tetragonal AlCuCoPt (No. 99), on the lattice of TiCoCuAl by DFT (PBE) → net magnetic moment μ 0.28 μB per atom
orthorhombic NiMnCoFe (No. 47) by DFT (PBE) → net magnetic moment μ 1.02 μB per atom [experiment: NiMnCoFe (fcc, Fm-3m): saturation moment per atom 0.19 μB (as-cast, not at 0 K)]
tetragonal TaTiO₄ (No. 115) by DFT (PBE) → net magnetic moment μ 0.15 μB per atom
monoclinic ordered MnSe₀.₅Te₀.₅ (No. 10), +3% uniaxial strain along [001] by r2SCAN meta-GGA → net magnetic moment μ 0.00 μB per atom
cubic PbAgPtMn (No. 216) by DFT (PBEsol) → net magnetic moment μ 1.07 μB per atom
orthorhombic Ni₂PtCo (No. 47) by DFT (PBE) → net magnetic moment μ 0.86 μB per atom
Gd3PtAu6B2 (R-3m) by PBE+U → net magnetic moment μ 1.88 μB per atom
CdCoO2 (P-4m2) by HSE06 hybrid DFT (remark: not the ground state) → net magnetic moment μ 0.75 μB per atom
orthorhombic NiPdPtFe (No. 47), at 4 GPa by WC → net magnetic moment μ 1.17 μB per atom
AlInMnNi (P4/mmm), +2% biaxial strain in the (001) plane by DFT-LDA → net magnetic moment μ 0.55 μB per atom
rhombohedral AuNiMn₂Sb₂ (No. 160) by DFT (PBEsol) → net magnetic moment μ 1.48 μB per atom
triclinic copper(II) hexafluorotitanate (No. 2), on the lattice of CuSnF6 by r2SCAN meta-GGA → net magnetic moment μ 0.12 μB per atom